| Compound | Symmetry | Theory | Result |
|---|---|---|---|
| BiAuS2 | R-3m | r2SCAN+rVV10 | band center ε_3p − E_VBM of occupied S states -2.96 eV |
| K2Au2ThSe4 | C2/m, no. 12 | r2SCAN+rVV10 | band center ε_5f − E_VBM of occupied Th states -1.86 eV; Se 4p orbital occupancy per atom 4.7; band center ε_4p − E_VBM of occupied Se states -2.93 eV |
| PaHBr6 | P-1 | r2SCAN+rVV10 | band center ε_4p − E_VBM of occupied Br states -1.45 eV |
| Ac2ScInS6 | P21/c, no. 14 | DFT-r2SCAN | band center ε_5f − E_VBM of occupied Ac states -3.00 eV; S 3p orbital occupancy per atom 4.7; band center ε_3p − E_VBM of occupied S states -1.74 eV |